crystal; symmetry; case; method; remark; result; expt.
RaCdBiP; P4/nmm; -; r2SCAN+rVV10, from the optical spectrum; -; plasma frequency ωp of the free electrons 4.72 eV; -
HfGa5Al2B4; P-3m1; -; DFT-PBEsol; -; V/N 13.4 Å^3/atom; -
Ti4C2H3; P3m1; -; DFT-r2SCAN; -; ΔEf -0.82 eV/atom; -
AgInTe; Pnma; -; DFT-r2SCAN; -; computed band gap 0.06 eV; -
CsLuO2; P63/mmc; temperature: 300; Boltzmann equation in r2SCAN; -; r²SCAN-calculated mean κph at 300 K 8 W/mK; -
ZnZrN2; R-3m; -; r2SCAN+D4; -; magnetization M 0.00 μB per atom; -
Sr2RuH4; P4/mmm; -; DFT-r2SCAN; -; V/N 14.9 Å^3/atom; -
Tl2TeO4; C2/c; -; DFT-r2SCAN; -; ΔEf -1.01 eV/atom; -
KGe5As5P2; C2/m; -; r2SCAN+rVV10; without LO-TO splitting; highest Γ-point phonon frequency 369 cm⁻¹; -
NaRhGeO4; Pnma; -; DFT-r2SCAN; -; magnetization M 0.00 μB per atom; -
TmIr3B2; P6/mmm; -; DFT-r2SCAN; -; direction-averaged CLTE at 300 K (full QHA with r2SCAN) 9.6 ×10⁻⁶ K⁻¹; -
RbCaHF2; P4/mmm; -; r2SCAN+rVV10; -; magnetization M 0.00 μB per atom; -
bismuth bromide (BiBr3); C2/m; -; r2SCAN, of the electrons alone; -; "optical birefringence 0.248; refraction index 2.134"; -
Zr3Ir2PtAl3; P-62m; -; DFT-PBEsol; -; "ρ_calc 10.05 g/cc; DOS(EF) 0.46 per eV per atom"; -
BaNbO2N; P4mm; -; DFT-PBEsol; -; ρ_calc 6.47 g/cc; -
GaBr2; Pnna; -; r2SCAN+rVV10; -; "ρ_calc 4.15 g/cc; decomposition energy ΔEd (compound minus competing phases) 21 meV per atom; cohesive energy Ec 2.82 eV/atom"; GaBr2 (phase not stated): density = 3.471 g/cm³